DFT results

LuAc2AlO6 (Fm-3m) was studied in r²SCAN, where its magnetic moment equals 0.00 μ_B/atom.

Within PBEsol, IrLiMgZn (F-43m) is found to have a magnetic moment of 0.00 μ_B/atom.

Within r2SCAN+rVV10, AgCs2I (Fm-3m) is found to have a pressure derivative of the average refractive index (dn/dP) of 70.31 10⁻³ per GPa, a maximum stress-optic constant C of 2.33 per TPa, a max. AOFM for longitudinal acoustic waves of 67.77 10⁻¹⁵ s³/kg and a maximum n⁷p²/(ρv) for Brillouin scattering of 611 10⁻⁹ m² s/kg.

O12P2SiSn5 (Iba2) was studied in r2SCAN+rVV10, where its cell volume per atom equals 16.1 A^3/atom.